{"formula": "antimonselite (antimony(III) selenide)", "case": "Ar_{i} center", "xc": "r2SCAN+rVV10", "Bader charge of the Ar atom in charge state 0 [e]": -0.08}